Calculated properties

[SevenNet-l3i5 (machine-learned potential)] KLiH₂O₂ (Pm, monoclinic): volume = 13.3 Å^3/atom
[PET-OMat-S (machine-learned potential)] rubidium hexafluorotitanate (P3̄m1, trigonal): volume = 17.2 Å^3/atom
[PET-MAD-S 1.6 (machine-learned potential)] CaZrSb₂Si₂ (Imm2, orthorhombic): volume = 24.0 Å^3/atom
[GFN1-xTB (tight binding)] NbMo₂TaS₈ (P6̄m2, hexagonal) (remark: doubtful: it relaxed to a cell whose proportions differ from the given one's by over 8%): volume = 17.2 Å^3/atom